Formula	Space group	Functional	V/N [A^3/atom]
ordered Zr0.5Ti0.5Au4	P4/m, No. 83	HISS+SOC	17.2